crystal	system	functional	remark	smallest bond length d(Rh–Rh) [Å]	maximum Rh–Rh bond length [Å]	substrate–adsorbate bond distance d(Rh–C) [Å]
clean Rh(111) surface	surface Rh atom (bonded to 9 Rh, and to C of the adsorbate; 0.1 Å above the adsorbate-free surface's top heavy atom) beside intact adsorbed CoCp2, adsorbate coverage of 1.01 per nm²	r2SCAN+rVV10	partly dissociated, with a bond stretched by over 18%; includes a rearrangement of the slab	2.65	2.76	2.10